Simulation summary

Formula, Space group, Case, Method, Remark, Result
Ge3Si5C6, #1, "nitrogen-on-carbon substitution (site 6 of 6), 1 in 12", GFN1-xTB (tight binding), -, density of states within about 0.4 eV of the Fermi level 0.055 states/eV per atom
AuCo2Se4, #141, "tellurium-on-selenium substitution, 1 in 16", PBEsol, -, density of states within about 0.4 eV of the Fermi level 0.468 states/eV per atom
L10 PtFe, -, "zinc-on-iron substitution, 6.25% Zn", LDA, -, density of states within about 0.4 eV of the Fermi level 0.912 states/eV per atom; spin polarisation near the Fermi level -35.35 %; net spin moment of the cell 48.45 μB; largest spin moment on one atom 2.874 μB
D022 Al3Ta, -, "silver-on-aluminum substitution (site 1 of 2), 1 in 27", PBEsol, -, density of states within about 0.4 eV of the Fermi level 0.243 states/eV per atom
UNi4Zn, F-43m, "neutral Ni vacancy, 24-atom cell", HSE06, -, density of states within about 0.4 eV of the Fermi level 0.641 states/eV per atom
NiCo8, #139, -, LDA, -, density of states within about 0.4 eV of the Fermi level 1.268 states/eV per atom; spin polarisation near the Fermi level -47.27 %; largest spin moment on one atom 1.589 μB
GaRhMg, #157, -, r2SCAN, -, density of states within about 0.4 eV of the Fermi level 0.365 states/eV per atom
FeMnMo2V4, #25, -, HSE06, -, density of states within about 0.4 eV of the Fermi level 0.372 states/eV per atom; shear modulus (Hill average) 116.1 GPa; Young's modulus (Hill average) 302.0 GPa; highest zone-centre vibration of the computed cell 331.0 cm⁻¹; Poisson's ratio (Hill average) 0.301; longitudinal speed of sound in a polycrystal 7.055 km/s
Cu3SbTe4, #31, "tin-on-antimony substitution, 1 in 4", HSE06, -, density of states within about 0.4 eV of the Fermi level 0.202 states/eV per atom
Cu7P, #225, "neutral hydrogen interstitial, 32-atom cell", PBEsol+D3(BJ), -, density of states within about 0.4 eV of the Fermi level 0.287 states/eV per atom
gamma-AlTi, -, "hafnium-on-titanium substitution, 1 in 16", SOGGA, -, density of states within about 0.4 eV of the Fermi level 0.892 states/eV per atom
PdBaGe, #198, -, TASK, -, density of states within about 0.4 eV of the Fermi level 0.278 states/eV per atom
ZrRhAs, Pnma, "Cu substituting for Rh, 25% Cu", PBEsol, -, density of states within about 0.4 eV of the Fermi level 0.457 states/eV per atom
Ti3Fe8Al, R3m, -, r2SCAN, doubtful, density of states within about 0.4 eV of the Fermi level 0.583 states/eV per atom; spin polarisation near the Fermi level 3.78 %; largest spin moment on one atom 2.237 μB
Mn3Sr2As2O2, #12, "antimony-on-arsenic substitution, 1 in 8", HSE06, -, density of states within about 0.4 eV of the Fermi level 0.125 states/eV per atom; spin polarisation near the Fermi level -22.58 %; net spin moment of the cell 58.74 μB; largest spin moment on one atom 4.532 μB
A15 IrTi3, -, "niobium-on-titanium substitution, 1 in 24", HSE06, "doubtful: the cells may differ in a second way, such as a distortion that only some of them made, so their differences needn't come from the stated change", density of states within about 0.4 eV of the Fermi level 0.770 states/eV per atom